Computed values

According to r2SCAN, Sc₂Hf₃Co₂ (C2/m, #12) has a single-crystal elastic constant C46 of 0.0 GPa.
At the r2SCAN level, Ti₂Rh₉Ir (P4/mmm, #123) shows a single-crystal elastic constant C11 of 420 GPa, a single-crystal elastic constant C12 of 197 GPa, a single-crystal elastic constant C13 of 190 GPa, a single-crystal elastic constant C33 of 418 GPa, a single-crystal elastic constant C44 of 187 GPa and a single-crystal elastic constant C66 of 186 GPa.
At the r2SCAN level, BaCuInF₇ (C2/c, #15) shows a single-crystal elastic constant C46 of -3.2 GPa.
According to r2SCAN, CoPt₃Ge₄ (Pm, #6) has a single-crystal elastic constant C46 of -6.7 GPa.
At the r2SCAN level, SrCo₂Al₅ (Immm, #71) shows a single-crystal elastic constant C11 of 121 GPa, a single-crystal elastic constant C12 of 39.6 GPa, a single-crystal elastic constant C13 of 10.6 GPa, a single-crystal elastic constant C22 of 162 GPa, a single-crystal elastic constant C23 of 50.6 GPa and a single-crystal elastic constant C33 of 108 GPa.
At the r²SCAN+U level, ZnV₃O₇ (P-1, #2) shows a single-crystal elastic constant C11 of 104 GPa, a single-crystal elastic constant C12 of 85.8 GPa, a single-crystal elastic constant C13 of 67.3 GPa, a single-crystal elastic constant C22 of 177 GPa, a single-crystal elastic constant C23 of 64.7 GPa and a single-crystal elastic constant C33 of 195 GPa.
At the r2SCAN level, BaBOF3 (P21/c) shows a single-crystal elastic constant C11 of 71.6 GPa, a single-crystal elastic constant C12 of 28.5 GPa, a single-crystal elastic constant C13 of 36.4 GPa, a single-crystal elastic constant C22 of 59.1 GPa, a single-crystal elastic constant C23 of 59.4 GPa and a single-crystal elastic constant C33 of 177 GPa.
According to r2SCAN, ordered Ge₀.₅Si₀.₅ (C2/m, #12) has a single-crystal elastic constant C11 of 135 GPa, a single-crystal elastic constant C12 of 42.9 GPa, a single-crystal elastic constant C13 of 52.7 GPa, a single-crystal elastic constant C22 of 167 GPa, a single-crystal elastic constant C23 of 25.3 GPa and a single-crystal elastic constant C33 of 166 GPa.